First-principles data

Calculations on S16TiW7 (R3m, no. 160) with HSE06+D3 yield a magnetic moment of 0.00 Bohr magnetons per atom.
With r²SCAN, we obtain for CaCoC2 (Amm2) a magnetic moment of 0.00 Bohr magnetons per atom.
With r2SCAN+rVV10, we obtain for GaGe3Sr3 (Imm2, no. 44) a magnetic moment of 0.00 Bohr magnetons per atom.
With r²SCAN, we obtain for Mn3Si4 (I4/mmm) (remark: the magnetic order is undecided) a magnetic moment of 0.12 Bohr magnetons per atom.
With r²SCAN, we obtain for AuO8TmW2 (P2/c, no. 13) (remark: 4f moments left out) a magnetic moment of 0.00 Bohr magnetons per atom.
With r2SCAN+rVV10, we obtain for Bi7PtSb24S48 (P1) (remark: the magnetic order is undecided) a magnetic moment of 0.01 Bohr magnetons per atom.
With r²SCAN, we obtain for F9Ni2Pb (P321, no. 150) a magnetic moment of 0.00 Bohr magnetons per atom.
Calculations on Ni6Pt5 (P1, no. 1) with r²SCAN yield a magnetic moment of 0.63 Bohr magnetons per atom.
Calculations on V5Si2B (I4/mcm) with r²SCAN (remark: the magnetic order is undecided) yield a magnetic moment of 0.00 Bohr magnetons per atom.
Calculations on CuLaSeTe (P21/c, no. 14) with r2SCAN+rVV10 yield a magnetic moment of 0.00 Bohr magnetons per atom.
Calculations on InSb3Se6 (R3m, no. 160) with HSE06+D3 yield a magnetic moment of 0.00 Bohr magnetons per atom.
With r²SCAN, we obtain for bromellite (beryllium oxide) a magnetic moment of 0.00 Bohr magnetons per atom.
Calculations on TiAsTe (Immm) with PBEsol yield a magnetic moment of 0.00 Bohr magnetons per atom.
Calculations on MgS3Zn2 (Cc, no. 9) with r2SCAN+rVV10 yield a magnetic moment of 0.00 Bohr magnetons per atom.
Calculations on Cu8FeGa7O16 (P1, no. 1) with HSEsol (remark: the magnetic order is undecided) yield a magnetic moment of 0.16 Bohr magnetons per atom.
With r2SCAN+rVV10, we obtain for Ag2BeGeS4 (I-4, no. 82) a magnetic moment of 0.00 Bohr magnetons per atom.
With r²SCAN, we obtain for Pt2Cu5Ge (Pbam) a magnetic moment of 0.00 Bohr magnetons per atom.
With optB86b-vdW, we obtain for Ag2HgI2 (R-3m, no. 166) a magnetic moment of 0.00 Bohr magnetons per atom.
Calculations on ClORb3 (Pnma, no. 62) with r2SCAN+rVV10 yield a magnetic moment of 0.00 Bohr magnetons per atom.
With r2SCAN+U+rVV10, we obtain for LiMg3O5V (Cm, no. 8) a magnetic moment of 0.00 Bohr magnetons per atom.
With r²SCAN, we obtain for Rh5PbSb3 (Cmcm) a magnetic moment of 0.00 Bohr magnetons per atom.
With r²SCAN, we obtain for Ba2NiScPO3 (P4/nmm) a magnetic moment of 0.00 Bohr magnetons per atom.
With r²SCAN, we obtain for IrS5Tm7 (Cmc21, no. 36) (remark: 4f moments left out) a magnetic moment of 0.00 Bohr magnetons per atom.
Calculations on Al3F19Sr5 (I4/m, no. 87) with r²SCAN yield a magnetic moment of 0.00 Bohr magnetons per atom.